DFT-PBEsol predicts that a single Sb adatom at a B step (with a triangular microfacet) of Pd(111) (remark: the same calculation in r2SCAN+rVV10 missed its lab check on barriers; the program warned about an electronic state) has an activation energy for adatom hopping on the upper terrace of 0.130 eV, a diffusion barrier for hopping along the lower step edge of 0.607 eV, an activation energy for hopping down over the step edge, starting at the upper edge of 0.814 eV, a ΔE_ES for the hopping mechanism, E_TS(descent) − E_TS(terrace) of 0.830 eV, an exchange barrier for interlayer transport down the step, measured from the upper-edge site of 0.051 eV and an ES barrier for descent by exchange, E_saddle(step) − E_saddle(terrace) of 0.067 eV.